First-principles data

We ran r2SCAN meta-GGA on cubic Mg3MoN4 (No. 215) and found that its volume per atom is 13 Å³/atom.
When tetragonal MgGa2SiP4 (No. 121) (temperature: 300, mass of: Ga, mass: 27.0) is calculated with Boltzmann equation in r²SCAN, with Ga's mass set to 27, the wave-like tunneling fraction of the lattice thermal conductivity at 300 K from the Boltzmann transport equation in r2SCAN with the mass of one element altered is 0.40 %, the Γ_4ph/Γ_total of heat-carrying phonons at 300 K (r2SCAN, BTE, mass of one element changed) is 6.8 %, the mean free path above which phonons carry half of the heat at 300 K (Boltzmann transport equation, r²SCAN, altered mass for one element) is 205.5 nm, the a-axis lattice thermal conductivity κ_lat at 300 K with mass substitution on one element (r2SCAN, phonon BTE) is 42.32 W/m·K, the b-axis lattice thermal conductivity at 300 K (BTE, r2SCAN) with the atomic mass of one element changed is 42.32 W/m·K and the r²SCAN Boltzmann transport lattice thermal conductivity κ_lat along c at 300 K with an artificial mass for one element is 40.07 W/m·K.